{"compound": "dehydrated amorphous SiO₂ surface exposing strained silicon atoms and bearing 1.4 free OH groups per square nanometer", "system": "O atom (in CHO2; bonded to C; accepting an H bond from O) of reacted HCOOH (split into CHO2 (on Si) and H (on O)), adsorbed at an areal density of 0.69/nm²", "method": "r2SCAN+rVV10", "remark": "one small patch, and a learned potential made the glass; the surface is metastable, as it has a lower form; other products may be lower", "O-C bond distance [Å]": 1.20, "accepted H-bond length (H···acceptor, O donor) [Å]": 2.03, "Δz above the uppermost heavy atom of the adsorbate-free surface [Å]": 0.9}
{"compound": "a shorted capacitor of tetragonal (P4mm) BaTiO3 (001) between SrO-ended SrRuO3(001) electrodes", "system": "17 cation planes thick, ending in TiO2, cubic perovskite SrRuO3 strained to fit the film, abrupt single-domain model, with Al in place of all the outermost cations at its top interface, polarized toward the top interface", "method": "r2SCAN+rVV10", "remark": "not checked against measurements", "fraction of the bulk out-of-plane polarization retained at the center of the film [%]": 100}
{"compound": "amorphous InGaZnO4 (cooled at 270 K/ps)", "system": "In atom (neighbours O at 2.07, 2.08, 2.15 and 2.17 Å; nearest metal Zn at 2.91 Å; 4.4 Å from the defect) at an O vacancy (charge +1; the missing O was bonded to 2 In and 1 Ga; nearest metals In at 2.0 Å, In at 2.1 Å, Ga at 2.3 Å, Ga at 3.5 Å and In at 3.8 Å)", "method": "DFT (r2SCAN)", "remark": "not checked against measurements; a learned potential made the glass; this method's Ga and In couplings were 30 to 70% too small in two measured radicals; the isotropic part lacks core polarization; this form is never the stable one in HSE06", "isotropic hyperfine interaction with the indium-115 nucleus [MHz]": 188, "principal value of A(¹¹⁵In) with the smallest magnitude [MHz]": 185, "principal hyperfine parameter A_ii of ¹¹⁵In (second largest in magnitude) [MHz]": 186, "¹¹⁵In A-tensor principal value (largest by absolute value) [MHz]": 192}
{"compound": "amorphous multicomponent oxide with In, Ga and Zn cations in a mole ratio of 1:1:2", "system": "Zn atom (bonded to 5 O at 2.03 to 2.09 Å), quenched structure 2, no defects", "method": "DFT (r2SCAN)", "remark": "such values missed their lab check; a learned potential made the glass", "C_Q (e²qQ/h) of ⁶⁷Zn [MHz]": 18.0, "quadrupole asymmetry parameter η": 0.29}
{"compound": "gaseous AlH(NH2)2⁺", "system": "doublet, cation of: diamidohydridoaluminium", "method": "ωB97X-D3(BJ)", "charge on the Al atom from Hirshfeld population analysis (HPA) [e]": 0.74, "Hirshfeld (stockholder) charge of the terminal H directly attached to the central Al [e]": -0.09, "lowest Hirshfeld charge on a single amido ligand [e]": -0.03, "maximum Hirshfeld group charge q(NH2) of an individual amido ligand [e]": 0.39, "net Hirshfeld spin population at the Al site": 0.02, "Hirshfeld spin population on the terminal H atom bonded to the central Al": 0.00}
{"compound": "0.5 ML O(3-fold hollow)/Mo(110)-(2×1)", "system": "surface Mo atom (bonded to O and 10 Mo, and to P of the adsorbate; 1.1 Å below the adsorbate-free surface's top heavy atom) beside intact adsorbed PH3, adsorbed at an areal density of 0.89/nm²", "method": "r2SCAN on r2SCAN+rVV10 geometries", "Mo Bader charge (ground state) [e]": 0.41, "Q_Bader of Mo (final state, incl. core-hole charge) [e]": -0.05}
{"compound": "hydrogen-terminated germanium (110) with one Ge-H bond per top-layer atom", "system": "etch step (*Ge)(*GeH)2GeF + H2O(g) → (*Ge)(*GeH)GeF(OH) + *GeH2 (H2O breaking the Ge-Ge chain bond), 1.36 nm² supercell", "method": "transition-state theory on rev-vdW-DF2//r2SCAN+rVV10", "remark": "r2SCAN+rVV10 missed its lab check on barriers", "decadic logarithm of the barrier-crossing frequency per vacant site in s⁻¹ from the gas at 1 Torr and 25 °C": -23.1, "decadic logarithm of the barrier-crossing frequency per vacant site in s⁻¹ from the gas at 1 Torr and 250 °C": -12.2, "decadic logarithm of the barrier-crossing frequency per vacant site in s⁻¹ from the gas at 1 Torr and 600 °C": -6.2, "log10 of the rate constant in s⁻¹ for passage from the adsorbed state through the TS at 25 °C": -17.8, "log10 of the rate constant in s⁻¹ for passage from the adsorbed state through the TS at 250 °C": -5.3}
{"compound": "purple plague (AuAl₂)", "space_group": "Fm3̄m, #225", "method": "PBEsol + defect scattering theory", "remark": "not checked against measurements; spin-orbit coupling would change it", "Δρ_0 per at.% excess Al, Al_Au antisite-compensated, dilute limit [uOhm cm]": 2.25}
{"compound": "α-Ga2O3", "space_group": "R-3c", "system": "H on O's site, charge +1, no free-carrier scattering, 1e20 defects/cm³", "method": "PBEsol (partly with r2SCAN force constants) + T-matrix and Boltzmann transport", "remark": "the same calculation in r2SCAN missed its lab check on dopants that give free carriers; the defect's scattering is probably a little low", "lattice thermal conductivity perpendicular to the c axis at room temperature [W/(m K)]": 14.1, "lattice thermal conductivity along the c axis at room temperature [W/(m K)]": 14.6}
{"compound": "wurtzite AlN with B on 16.7% of the cation sites", "system": "(0001) film at +1% biaxial strain, one quasi-random Al40B8N48 cell", "method": "DFT-PBEsol", "remark": "not checked against measurements", "a lattice parameter [Å]": 3.055, "c lattice parameter [Å]": 4.818}
{"compound": "gaseous NbF5(C2H4)", "system": "name: (ethylene)pentafluoroniobium", "method": "r2SCAN-D4//ωB97X-D3(BJ)", "remark": "not checked against measurements; DFT may falsely share the charge between the ion's pieces", "ionization energy (adiabatic, cation in loosely held pieces) [eV]": 9.88}
{"compound": "silicon-I", "system": "complex formed by carbon in an interstitial position and a substitutional aluminum atom, charge 0, spin 1/2, about C2v symmetry, nucleus: Si with 4 Si at 2.36 to 2.37 Å, 4.95 Å from the atom with the most spin, mean of 4 alike", "method": "DD-PBE0 on HSE06 geometries", "remark": "the isotropic part lacks core polarization", "²⁹Si isotropic hyperfine coupling constant [MHz]": -5.45, "axial spin-dipolar term b of the ²⁹Si A-tensor (A∥ = a_iso + 2b) [MHz]": -0.26}
{"compound": "carbon atom adsorbed on the (100) surface of rhodium", "system": "C coverage 1.7 atoms/nm², lowest-energy site", "method": "RPBE on rescaled rev-vdW-DF2 geometries", "remark": "the same calculation in rev-vdW-DF2 missed its lab check on pure metals", "energy of adsorption per C atom from CH₄ gas, releasing 2 H₂ to the gas phase (negative for an exothermic reaction) [eV]": 0.94}
{"compound": "amorphous SiBCN with 8% H (modelled as Si28B24N54C8H10)", "system": "one Kr atom, at one cell's lowest site, centred 2.6 Å from the nearest atom of the undisturbed glass, closest contact Kr to H 2.64 Å", "method": "rev-vdW-DF2 on r2SCAN+rVV10 geometries", "remark": "not checked against measurements; the glass is a bond-switching model", "ΔE_sol (free gas → dissolved state, negative if exothermic) [eV]": 0.04}
{"compound": "non-polar Pbcn phase of Hf₀.₂₅Zr₀.₇₅O₂", "system": "fully relaxed, single Zr₂₄Hf₈O₆₄ SQS", "method": "DFT (r2SCAN)", "remark": "not checked against measurements", "total energy relative to the ferroelectric orthorhombic phase (Pca21) [meV per formula unit]": 59.0}
{"compound": "vacancy-compensated Cd-doped Pca2₁ HfO₂, Cd on 3.12% of cation sites and vacancies on 1.56% of O sites", "system": "all stresses relaxed to zero, one SQS model Hf₃₁CdO₆₃, homogeneous (not domain-wall) switching with polar and spacer layers swapped", "method": "HSE06 on r2SCAN+rVV10 geometries", "remark": "not checked against measurements; may be too low, as this method's own top may lie elsewhere; another path to the same state is lower", "polarization switching barrier [meV per formula unit]": 57.2}
{"compound": "gaseous C2F5COF", "system": "name: pentafluoropropionyl fluoride", "method": "ωB97M-V//ωB97X-D3(BJ)", "oxygen 2p content of the orbital vacated by vertical electron removal [%]": 58, "fluorine 2p content of the orbital vacated by vertical electron removal [%]": 23, "carbon 2p content of the orbital vacated by vertical electron removal [%]": 14, "hole-orbital RMS radius (vertical ionisation) [Å]": 1.7}
{"compound": "the gas-phase reaction Al(CH3CH(CH2)CH3)2(N(CH3)2) → AlH(CH3CH(CH2)CH3)(N(CH3)2) + CH3C(CH2)CH3", "method": "PBE0-D3(BJ)", "remark": "the same calculation in ωB97M-V missed its lab check on main-group barriers", "single-step activation enthalpy at 298 K [kJ mol⁻¹]": 126.5, "activation entropy at 298 K and 1 bar (one step) [J/(mol K)]": -3}
{"compound": "pristine W(110)", "system": "reaction [C4H10O3P]H* + Hf(OtBu)4 → [C4H10O3P]Hf(OtBu)3* + tBuOH (Hf(OtBu)4 = tetrakis(tert-butoxo)hafnium) at a full inhibitor layer of butylphosphonic acid (bound by BuPO3H2 → PC4H10O3* + ½ H2; 5.4 per nm²), less one molecule per cell,, 1.48 nm² surface unit cell", "method": "r2SCAN+rVV10", "remark": "not checked against measurements; a higher saddle may lie on the way; an inhibitor lifts off the surface, over an unknown barrier; an unconfirmed saddle; the reference layer relaxed to a lower form", "transition-state energy referenced to the reactants at infinite separation [eV]": 0.57, "activation barrier from the adsorbed state [eV]": 1.43}
{"compound": "amorphous multicomponent oxide with In, Ga and Zn cations in a mole ratio of 2:1:3", "system": "O atom (neighbours Ga at 1.80 Å (which has 3 O), Zn at 1.97 Å (4 O), In at 2.12 Å (6 O); 2.76 Å from the defect) at an O vacancy holding one H (charge 0; as H on metal; the missing O was bonded to 2 In, 1 Ga and 1 Zn; nearest metals Zn at 2.1 Å, In at 2.2 Å, In at 2.2 Å, Ga at 2.2 Å and Zn at 3.4 Å)", "method": "HSE06 on r2SCAN geometries", "remark": "not checked against measurements; a learned potential made the glass; this form is never the stable one in HSE06", "¹⁷O a_iso [MHz]": -9.8, "oxygen-17 principal hyperfine parameter A of smallest magnitude [MHz]": -1.3, "¹⁷O hyperfine tensor eigenvalue of second-largest magnitude [MHz]": -1.6, "largest-magnitude principal value of the ¹⁷O hyperfine tensor [MHz]": -26.6}
{"compound": "C dangling bond (backed by three Si, a C adatom over a second-layer C) near the interface of SiO2 on the polar faces of 4H-SiC (model 2)", "system": "d = 0.4 Å into a-SiO₂ from interface 1, 4H-SiC(0001) Si face / a-SiO₂", "method": "TASK", "remark": "one site in one model; the same calculation in HSE06 missed its lab check", "U_eff (q = 0) [eV]": 0.87}
{"compound": "electron-induced heterolytic cleavage SnF₂ → SnF⁺ + F⁻ in the gas phase", "method": "r2SCAN-D4//ωB97X-D3(BJ)", "remark": "not checked against measurements", "0 K thermochemical threshold energy [eV]": 9.31}
{"compound": "amorphous multicomponent oxide with In, Ga and Zn cations in a mole ratio of 1:3:6", "system": "Ga atom (bonded to 4 O; 3.75 Å from the defect) at an O vacancy (charge 0; the missing O was bonded to 1 Ga and 2 Zn; nearest metals Zn at 1.6 Å, Ga at 1.6 Å, Zn at 2.2 Å, Zn at 2.6 Å and Ga at 3.3 Å)", "method": "DFT (r2SCAN)", "remark": "not checked against measurements; a learned potential made the glass; with the core hole its sign may differ", "ΔE_B(Ga 1s, initial state) with respect to the pristine-film Ga average [eV]": -0.40, "ΔE_B(Ga 1s, initial state) with respect to the same site in the defect-free cell [eV]": 0.06}
{"compound": "gas-phase dissociation SnMe2Br2 → SnMe2Br + Br", "method": "PBE0-D3(BJ)//ωB97X-D3(BJ)", "remark": "not checked against measurements", "BDE(0 K) [eV]": 3.46}
{"compound": "monoclinic HfO2", "space_group": "P21/c", "system": "Sn on Hf's site, charge +1, spin 1/2, about C1 symmetry, nucleus: O with 1 Sn at 2.16 Å and 2 Hf at 2.17 to 2.24 Å, with the most spin", "method": "hybrid DFT (HSE06)", "Fermi contact hyperfine coupling a_iso of ¹⁷O [MHz]": -47.3, "oxygen-17 anisotropic hyperfine constant b, defined by A∥ = a + 2b [MHz]": -119, "¹⁷O quadrupolar coupling constant C_Q [MHz]": -13.0, "η": 0.34, "net spin within the atom's Voronoi cell [electrons]": 0.793, "spin-up minus spin-down s occupation in the atom's PAW sphere [electrons]": 0.012}
{"compound": "CH₃NHCH₂* dissociation to CH₃NHCH* + H* on Si-terminated RhSi(011), a MnP-type structure indexed with b < a < c", "method": "rev-vdW-DF2", "remark": "this method missed its lab check", "forward activation barrier from the adsorbed reactant [eV]": 0.75}
{"compound": "monoclinic zirconia", "system": "complex formed by hydrogen in an interstitial position and fluorine in an interstitial position, charge -1, spin 1/2, about C1 symmetry, nucleus: Zr with 7 O at 2.06 to 2.23 Å, 3.42 Å from the atom with the most spin", "method": "hybrid DFT (HSE06)", "remark": "hardly checked against measurements for such a metal; this charge is never the stable one; much of the isotropic part may be the PAW potential's error; the isotropic part is numerically unsure by about 3 MHz; the orbital term is left out, and may be large; the isotropic part lacks core polarization", "smallest-magnitude principal value of the ⁹¹Zr hyperfine tensor [MHz]": -3.66, "A(⁹¹Zr) principal value (middle in magnitude) [MHz]": -6.41, "⁹¹Zr hyperfine interaction tensor eigenvalue of greatest magnitude [MHz]": -6.52}
{"compound": "gas-phase dissociation TeEtF → TeEt + F", "method": "PBE0-D3(BJ)//ωB97X-D3(BJ)", "remark": "not checked against measurements", "BDE(0 K) [eV]": 3.47}
{"compound": "bcc Mo(110) / 6 atomic planes of O-terminated monoclinic MoO2(010) / bcc Mo(110) junction", "system": "bottom-up layer order, 12:3:12 surface meshes in the common cell, largest strain 2.8%, in-plane misorientation of close-packed rows 12° between layers 1 and 2 and 12° between layers 2 and 3", "method": "DFT (r2SCAN)", "remark": "an idealized interface; a layer is distorted or partly rebuilt; a lower structure may exist", "Bader charge per area on the lower Mo (positive = electron loss) [e/nm²]": 5.5, "electrons lost per unit area by the MoO₂ (Bader analysis, negative if gained) [e/nm²]": -11.0, "Bader charge per area on the upper Mo (positive = electron loss) [e/nm²]": 5.5}
{"compound": "reaction Ru(EtCp)(dmpd)* → Ru(dmpd)* + (EtCp)* on Ru(10-15)", "system": "dmpd: 2,4-dimethylpentadienyl", "method": "optB88-vdW//rev-vdW-DF2", "remark": "the same calculation in rev-vdW-DF2 missed its lab check; DFT didn't follow the whole path; an earlier saddle may be higher", "forward activation barrier from the adsorbed reactant [eV]": 0.04, "apparent activation energy relative to the gas-phase reactant [eV]": -4.13}
{"compound": "amorphous SiOCN containing 11 atomic percent hydrogen (modeled as Si₄₀O₄₀N₁₈C₁₀H₁₄)", "system": "one CO molecule, at one cell's bottleneck, in a ring of 8 Si, 1 C, 2 N and 5 O atoms, centred 2.18 Å from the nearest atom of the undisturbed glass, closest contact C to H 2.36 Å", "method": "r2SCAN+rVV10", "remark": "the glass is a bond-switching model; for the intact gas, which may also react with the glass", "jump distance [Å]": 5.5, "maximum net displacement of a glass atom in the jump over the barrier [Å]": 0.1, "barrier height of that single hop above the higher of its two minima, at coarser numerical settings [eV]": 0.50, "diffusion barrier of that individual hop from its more stable site, with coarser settings [eV]": 0.53}
{"compound": "Mg-doped wurtzite ZnO with Mg on 33.3% of cation sites", "system": "(0001) film, +1% epitaxial strain, one Zn₃₂Mg₁₆O₄₈ SQS supercell, single-domain state", "method": "DFT (r2SCAN)", "remark": "the same calculation in r2SCAN+rVV10 missed its lab check", "piezoelectric strain coefficient d33,f of a clamped thin film, normal to the film plane [pm/V]": 9.04}